Compound  Symmetry  System  Method  Result
HfTa3V4C8  Pm  neutral carbon vacancy (site 7 of 8), supercell size: 32 atoms  DFT-HSE06  density of states within about 0.4 eV of the Fermi energy 0.330 states/eV per atom
In3GaP3Sb  Amm2  (010) surface, 20.9 Å film  HISS  E_vac − E_VBM 5.06 eV